Sr₂Mn₂BiAs₃ (strontium manganese bismuth arsenide) [Imm2] was studied in r2SCAN+rVV10, where its lowest energy among non-FM spin configurations, referenced to FM equals -427 meV per magnetic atom.

Within r²SCAN, YFeCo₄ intermetallic [P6/mmm] is found to have a largest local moment of 2.85 μB, a net magnetization of 1.24 T, a magnitude of the spin polarization at the Fermi level of 73 % and a lowest energy among non-FM spin configurations, referenced to FM of 105 meV per magnetic atom.